DFT results

* rhombohedral Na2Mg(CO3)2 (space group R-3): r2SCAN meta-GGA electron Fröhlich coupling constant 4.87, polaronic binding energy of a conduction electron 304 meV, polaron mass for electrons 4.4 mₑ, hole Fröhlich coupling constant 14.9, mean energy of the longitudinal polar phonons 59 meV
* KNaReH9 (space group Pnma): r2SCAN meta-GGA mean energy of the longitudinal polar phonons 31 meV
* rhombohedral TlTbSe2 (space group R-3m): HSE06 hybrid DFT Seebeck coefficient S of the undoped material at 900 K 375 uV/K
* monoclinic Ba2As2O5 (space group P21/c), at 300 K: r2SCAN meta-GGA lattice thermal conductivity along the a axis within a single 100 nm grain 1.4 W m-1 K-1, b-axis lattice thermal conductivity of a single 100 nm grain 1.1 W m-1 K-1, c-axis lattice thermal conductivity of a single 100 nm grain 0.97 W m-1 K-1
* rhombohedral CdGaAsS (space group R3m), electrons: r2SCAN+SOC maximum power factor divided by relaxation time at 900 K with a Seebeck coefficient magnitude of at least 100 μV/K 5.5 ×10¹⁰ W/(m K² s)
* rhombohedral AlSiSe (space group R-3m), at 600 K: r2SCAN+rVV10 κ-weighted median phonon group velocity for transport along the least conductive direction 1.6 km/s, τ_median of heat carriers along the axis of smallest κ 41 ps
* monoclinic GaWMoO6 (space group Pc): r2SCAN+U rms atomic displacement of gallium per Cartesian direction at 298 K 0.063 Å, rms atomic displacement of tungsten per Cartesian direction at 298 K 0.053 Å, rms atomic displacement of molybdenum per Cartesian direction at 298 K 0.055 Å, rms atomic displacement of oxygen per Cartesian direction at 298 K 0.071 Å
* rhombohedral magnesium orthovanadate (Mg3V2O8) (space group R-3m), holes: r2SCAN+SOC thermopower at 600 K for a doping level of 1e+18 cm⁻³ 824 uV/K, thermopower at 600 K for a doping level of 1e+19 cm⁻³ 625 uV/K, thermopower at 600 K for a doping level of 1e+20 cm⁻³ 427 uV/K, thermopower at 600 K for a doping level of 1e+21 cm⁻³ 229 uV/K
* rhombohedral strontium hexafluorogermanate (SrGeF6) (space group R-3), holes: HSE06+SOC (remark: The holes are so heavy that they may hop rather than move in bands, which the calculation assumes) thermopower at 900 K for a doping level of 1e+18 cm⁻³ 930 uV/K, thermopower at 900 K for a doping level of 1e+19 cm⁻³ 732 uV/K, thermopower at 900 K for a doping level of 1e+20 cm⁻³ 533 uV/K, thermopower at 900 K for a doping level of 1e+21 cm⁻³ 335 uV/K
* rhombohedral RbZr2(AsO4)3 (space group R-3c): r2SCAN meta-GGA (remark: without LO-TO splitting) maximum zone-center phonon frequency (no LO-TO splitting) 1009 cm^-1
* orthorhombic gadolinium ferrite (GdFeO3) (space group Pnma), at 600 K: r2SCAN+U median phonon mean free path for heat conduction 22 nm, median group velocity of heat-carrying phonons 2.9 km/s, median lifetime of the phonons responsible for heat conduction 6.7 ps
* 2H-silver indium oxide (space group P63/mmc): r2SCAN meta-GGA percent expansion of the a axis for 1% volume expansion 0.43, % change in c per 1% change in cell volume 0.15
* Cd2TeS (space group I-42d), holes: r2SCAN+SOC thermopower at 900 K for a doping level of 1e+18 cm⁻³ 667 uV/K, thermopower at 900 K for a doping level of 1e+19 cm⁻³ 477 uV/K, thermopower at 900 K for a doping level of 1e+20 cm⁻³ 287 uV/K, thermopower at 900 K for a doping level of 1e+21 cm⁻³ 127 uV/K
* SrSn3Te4 (space group P4/mmm), electrons: r2SCAN+SOC (remark: The undoped crystal's own electrons and holes change the coefficient by 10 μV/K or more up to 10¹⁹ per cm³ at 600 K and up to 10¹⁹ at 900 K, and the second set's often at heavier doping and lower temperature too. Those values, of which some even have their sign reversed, hang on the gap, and on giving electrons and holes the same relaxation time. r2SCAN usually makes a gap too narrow. HSE06 gives these bands a gap of 0.29 eV) thermopower at 900 K for a doping level of 1e+18 cm⁻³ 48 uV/K, thermopower at 900 K for a doping level of 1e+19 cm⁻³ -113 uV/K, thermopower at 900 K for a doping level of 1e+20 cm⁻³ -218 uV/K, thermopower at 900 K for a doping level of 1e+21 cm⁻³ -136 uV/K
* stannite Cu2ZnSiS4 (space group I-42m): r2SCAN meta-GGA u_rms of S along c at 298 K 0.088 Å, rms displacement of S perpendicular to c at 298 K 0.088 Å
* rhombohedral Co3InSnS2 (space group R-3m): HSE06+SOC undoped electrical conductivity over relaxation time along the a axis at 600 K 0.033 ×10¹⁸ per Ω m s, undoped electrical conductivity over relaxation time along the a axis at 900 K 0.44 ×10¹⁸ per Ω m s, intrinsic c-axis conductivity per unit relaxation time (σ_c/τ) at T = 600 K 0.055 ×10¹⁸ per Ω m s, intrinsic c-axis conductivity per unit relaxation time (σ_c/τ) at T = 900 K 0.82 ×10¹⁸ per Ω m s
* weberite-type Y3TaO7 (space group C2221): r2SCAN meta-GGA (remark: signs depend on the cell's orientation) r41 Pockels coefficient 0.72 pm/V, r63 Pockels coefficient -0.59 pm/V, r52 Pockels coefficient -0.02 pm/V
* orthorhombic CsLuCdTe3 (space group Cmcm), electrons: HSE06+SOC thermopower at 300 K for a doping level of 1e+18 cm⁻³ -460 uV/K, thermopower at 300 K for a doping level of 1e+19 cm⁻³ -268 uV/K, thermopower at 300 K for a doping level of 1e+20 cm⁻³ -110 uV/K, thermopower at 300 K for a doping level of 1e+21 cm⁻³ -26 uV/K
* monoclinic BiGaTe (space group Pm): r2SCAN+rVV10 and r2SCAN (remark: signs depend on the cell's orientation) piezoelectric stress coefficient e31 0.06 C/m2, piezoelectric stress coefficient e32 -0.03 C/m2, piezoelectric stress coefficient e33 0.29 C/m2, piezoelectric stress coefficient e35 0.01 C/m2
* Ba2EuNbO6 (space group C2/c): HSE06 hybrid DFT high-frequency relative permittivity 4.31, n 2.08, birefringence 0.013, normal-incidence reflectivity from ε_∞ 0.122, electronic dipole polarizability 19.4 Å³ per formula unit
* monoclinic BaGdCl5 (space group C2/c), at 300 K: r2SCAN+rVV10 phonon thermal conductivity 0.90 W m-1 K-1, lattice thermal conductivity without isotope scattering 0.91 W m-1 K-1, polycrystalline lattice thermal conductivity (100 nm grain size) 0.81 W m-1 K-1, lattice component of thermal diffusivity 0.59 mm²/s, heat capacity at constant volume (C_v) 1.54 MJ/(m³ K), heat-capacity-weighted anharmonic linewidth (% of frequency) 5.1
* tetragonal zinc(II) bromide (ZnBr2) (space group I41/acd): r2SCAN+rVV10 (remark: without LO-TO splitting) maximum zone-center phonon frequency (no LO-TO splitting) 236 cm^-1
* monoclinic LaGeS3 (space group P21/c), holes: HSE06+SOC maximum power factor per unit relaxation time (PF/τ) at 300 K 4.2 ×10¹⁰ W/(m K² s), maximum power factor per unit relaxation time (PF/τ) at 600 K 9.3 ×10¹⁰ W/(m K² s), maximum power factor per unit relaxation time (PF/τ) at 900 K 12 ×10¹⁰ W/(m K² s)
* trigonal CoVAsO6 (space group P-31c): r2SCAN+U and HSE06 (remark: has imaginary modes) high-frequency relative permittivity 5.69, n 2.39, birefringence 0.390, normal-incidence reflectivity from ε_∞ 0.168, electronic dipole polarizability 13.1 Å³ per formula unit, highest polar LO phonon frequency 771 cm^-1